First-principles data

Compound, Space group, System, Functional, Remark, Magnetic moment [μB per atom], observed
tetragonal niobium chromium nitride Nb₄CrN₅, I4/m, -, r²SCAN, -, 0.27, -
orthorhombic iron cobalt germanide FeCo₃Ge, Cmcm, "(001) face, film thickness 5.9 Å", r²SCAN, -, 1.59, -
orthorhombic intermetallic MnNi₅, Cmmm, "(100) face, film thickness 3.5 Å", vdW-DF-cx, -, 1.23, -
orthorhombic chromium zirconium tantalum carbide CrZrTaC₃, Imm2, "(010) face, film thickness 6.7 Å", WC, -, 0.31, -
copper iron antimonide CuFeSb, -, "(100)-oriented slab, slab thickness of about 8 Å", GGA-PBEsol, -, 0.76, -
orthorhombic FeSeO₄, Pmn2₁, "(100) face, film thickness 11.9 Å", HSE12, not the ground state; doubtful: the cell isn't fully relaxed, 0.67, -
intermetallic VAl₅, -, "(101̄0)-oriented slab, film thickness ca. 13 Å, Miller–Bravais indices {11-20} in the hexagonal parent, In substitution at the outermost Al positions", GGA-PBEsol, -, 0.13, -
tetragonal cesium vanadium fluoride Cs₂VF₄, I4/mmm, -, vdW-DF2, not the ground state, 0.43, -
monoclinic nickel tungsten oxide NiWO₄, P2/c, -, LDA+U, not the ground state, 0.33, -
rhombohedral intermetallic CoNi₃Cu₄, R3m, -, r²SCAN, -, 0.43, -
FeIr2Rh, I4/mmm, -, r²SCAN, -, 0.88, -
BaVAs2O8, C2/m, -, vdW-DF2, -, 0.08, -
intermetallic MnFe₂PdNi₂, -, "(110)-oriented slab, ≈7-Å-thick layer, indices in the ordered crystal's lattice basis", r²SCAN, -, 1.99, -
orthorhombic Cs₂RuF₂I₃Br, Fmm2, -, HSE, -, 0.22, -
orthorhombic intermetallic Zr₆FeCo₅, Cmmm, "(010) face, film thickness 6.7 Å", GGA-PBEsol, -, 0.04, -
tetragonal intermetallic CrRh₄, I4/m, -, PBEsol+SOC, -, 0.26, -
trigonal lithium uranium nitride Li₂UN₂, P3̄m1, "(112̄0) face, film thickness 5.2 Å", GGA-PBEsol, -, 0.14, -
Al2V2O7, C2/c, "(001) surface, 14.5 Å film", GGA-PBEsol, -, 0.18, -
tetragonal intermetallic Sc₄CoCu₃, P4/mmm, "(110) face, film thickness 6.7 Å", GGA-PBEsol, -, 0.00, -
orthorhombic scandium manganese palladium germanide Sc₃Mn₂PdGe₃, Amm2, "(010) face, film thickness 16.9 Å", HSE03, not the ground state, 0.92, -
orthorhombic intermetallic Ru₃Co₄Rh, Pmm2, -, GGA-PBEsol, -, 0.61, -
TiMnRuAl, F-43m, "(110) surface, 8.4 Å film", GGA-PBEsol, -, 0.57, -
tetragonal intermetallic Ti₄Fe₃Ir, P4/mmm, -, GGA-PBEsol, -, 0.06, -
orthorhombic intermetallic VFe₂Pd₆, Fmmm, "(010) face, film thickness 11.2 Å", r²SCAN, doubtful, 0.66, -
orthorhombic molybdenum indium oxide MoInO₄, Cmmm, "(010) face, film thickness 6.8 Å", r2SCAN+rVV10, -, 0.17, -
monoclinic titanium cobalt silicide TiCoSi, P2₁/m, "(010) face, film thickness 3.6 Å", r²SCAN, doubtful, 0.21, -
hafnium vanadium oxide HfVO₄, -, "(001)-oriented slab, ~10 Å thick ({110} of the parent tetragonal lattice), outermost O replaced by Se", GGA-PBEsol, "doubtful: the k-mesh, or the interpolation on it, may be too coarse", 0.23, -
triclinic CuCo₂As₂O₈, P1̄, "(001) face, film thickness 12.4 Å", HISS, -, 0.54, -
MnFe3Ni, I4mm, "(110) surface, 3.9 Å film", HSE, -, 2.77, -
monoclinic intermetallic Mn₄GaAl₅, C2/m, -, HSE, -, 1.32, -
antiperovskite Mn4N, Pm-3m, -, BEEF-vdW, -, 2.16, "saturation moment per atom 0.234 μB (ε, 77 K)"
tetragonal intermetallic V₂Mn₃Al, P4/mmm, -, r2SCAN+rVV10, doubtful, 0.69, -